Formula & System & Theory & Remark & Result \\
\hline
amorphous SiO$_{2}$ surface with an OH density of 4.1 nm⁻² & reaction O-H* + HfCl4 → O-HfCl3* + HCl at a full inhibitor layer of pivalic acid (bound by tBuCOOH + OH* → C5H9O2* + H2O; 2.8 per nm²), less one molecule per cell,, 1.45 nm² cell, gas at 10 Pa & transition-state theory on optB88-vdW//r2SCAN+rVV10 & not checked against measurements; one patch of a glass that a learned potential made; the slab has a lower form; with estimated vibrations & Arrhenius activation energy of the reaction from the adsorbed state at 250 °C 0.57 eV; log10 of the forward rate constant from the adsorbed state (s⁻¹) at 250 °C 7.6; log k$_{b}$ (base 10, backward reaction, s⁻¹) at 250 °C 10.0; E$_{a}$,des of the gaseous product at 250 °C (Arrhenius) 0.39 eV; 250 °C desorption rate constant of the gaseous product, as log10(k/s⁻¹) 11.9; decadic logarithm of the reaction probability per incident molecule at 250 °C 0.0 \\
bare W(110) & reaction HfCl4 → HfCl3* + Cl* at a full inhibitor layer of thiophene (bound by thiophene → C4H4S*; 2.7 per nm²), less one molecule per cell,, 1.48 nm² cell, gas at 10 Pa & transition-state theory on rev-vdW-DF2//r2SCAN+rVV10 & not checked against measurements; an unconfirmed saddle; with estimated vibrations & Arrhenius activation energy of the reaction from the adsorbed state at 250 °C 0.75 eV; log10 of the forward rate constant from the adsorbed state (s⁻¹) at 250 °C 5.9; log k$_{b}$ (base 10, backward reaction, s⁻¹) at 250 °C 9.9; log10 of the forward turnover frequency in s⁻¹ at 250 °C, neglecting the reverse reaction 4.1 \\
bare Ru(0001) & reaction Ru(chd)(CO)3 → C9H7O3Ru* + H* (by C-H scission; Ru(chd)(CO)3 = tricarbonyl(1,3-cyclohexadiene)ruthenium) at a full inhibitor layer of ethanol (bound by EtOH → C2H5O* + ½ H2; 5.7 per nm²), less one molecule per cell,, 1.57 nm² cell, gas at 10 Pa & transition-state theory on r2SCAN+rVV10 & not checked against measurements; an unconfirmed saddle; the inhibitors move aside, over an unknown barrier; with estimated vibrations & Arrhenius activation energy of the reaction from the adsorbed state at 250 °C 0.46 eV; log₁₀ of the Arrhenius prefactor for the surface reaction starting from the adsorbed state, in s⁻¹, at 250 °C 10.2; log10 of the forward rate constant from the adsorbed state (s⁻¹) at 250 °C 5.8; log k$_{b}$ (base 10, backward reaction, s⁻¹) at 250 °C 3.7; decadic logarithm of the reaction probability per incident molecule at 250 °C -6.8 \\
amorphous HfO$_{2}$ surface with an OH density of 6.7 nm⁻² & reaction O-H* + HfCp(NMe2)3 → O-Hf(C5H5)(NMe2)2* + HNMe2 (HfCp(NMe2)3 = (cyclopentadienyl)tris(dimethylamido)hafnium) at a full inhibitor layer of ethanethiol (bound by EtSH + OH* → C2H5S* + H2O; 3.3 per nm²), 1.19 nm² cell, gas at 10 Pa & transition-state theory on r2SCAN+rVV10 & not checked against measurements; a surface atom is drawn up, over an unknown barrier; an unconfirmed saddle; one patch of a glass that a learned potential made; with estimated vibrations & Arrhenius activation energy of the reaction from the adsorbed state at 250 °C 0.72 eV; log₁₀ of the Arrhenius prefactor for the surface reaction starting from the adsorbed state, in s⁻¹, at 250 °C 10.8; log10 of the forward rate constant from the adsorbed state (s⁻¹) at 250 °C 3.9; log k$_{b}$ (base 10, backward reaction, s⁻¹) at 250 °C 7.6; decadic logarithm of the reaction probability per incident molecule at 250 °C -7.7 \\
bare noncrystalline Al$_{2}$O$_{3}$ & reaction MoO2Cl2 → MoO2Cl* + Cl* at a full inhibitor layer of (dimethylamino)trimethylsilane (bound by SiMe3(NMe2) → SiC4H12N* + CH3*; 0.9 per nm²), 1.11 nm² cell, gas at 10 Pa & transition-state theory on optB88-vdW//r2SCAN+rVV10 & not checked against measurements; one patch of a glass that a learned potential made; with estimated vibrations & Arrhenius activation energy of the reaction from the adsorbed state at 400 °C 1.32 eV; log10 of the forward rate constant from the adsorbed state (s⁻¹) at 400 °C 3.3; log k$_{b}$ (base 10, backward reaction, s⁻¹) at 400 °C 7.8; log10 of the forward turnover frequency in s⁻¹ at 400 °C, neglecting the reverse reaction 1.3 \\
amorphous Si3N4 with 4.3 NH2 and 4.3 NH per nm² & reaction [C2H4S2]H* + MoO2Cl2 → [C2H4S2]MoO2Cl* + HCl at a full inhibitor layer of 1,2-ethanedithiol (bound by ethanedithiol + NH2* → C2H5S2* + NH3; 3.4 per nm²), less one molecule per cell,, 1.16 nm² cell, gas at 10 Pa & transition-state theory on optB88-vdW//r2SCAN+rVV10 & not checked against measurements; its edge-sharing tetrahedra may be unusually reactive; one patch of a glass that a learned potential made; the reference layer relaxed to a lower form; the slab has a lower form; with estimated vibrations & Arrhenius activation energy of the reaction from the adsorbed state at 400 °C 1.00 eV; log10 of the forward rate constant from the adsorbed state (s⁻¹) at 400 °C 6.9; log k$_{b}$ (base 10, backward reaction, s⁻¹) at 400 °C 10.5; decadic logarithm of the reaction probability per incident molecule at 400 °C -5.4 \\
clean TiN(100) surface & reaction Ru(C6H6)(chd) → Ru(chd)* + C6H6* (Ru(C6H6)(chd) = (benzene)(1,3-cyclohexadiene)ruthenium) at a full inhibitor layer of bis(dimethylamino)dimethylsilane (bound by SiMe2(NMe2)2 → SiC4H12N* + C2H6N*; 1.1 per nm²), less one molecule per cell,, 1.78 nm² cell, gas at 10 Pa & transition-state theory on r2SCAN+rVV10 & not checked against measurements; from a constrained structure, not a true saddle; with estimated vibrations & Arrhenius activation energy of the reaction from the adsorbed state at 250 °C 0.53 eV; log₁₀ of the Arrhenius prefactor for the surface reaction starting from the adsorbed state, in s⁻¹, at 250 °C 13.0; log10 of the forward rate constant from the adsorbed state (s⁻¹) at 250 °C 7.9; log k$_{b}$ (base 10, backward reaction, s⁻¹) at 250 °C -2.3; decadic logarithm of the reaction probability per incident molecule at 250 °C -1.8 \\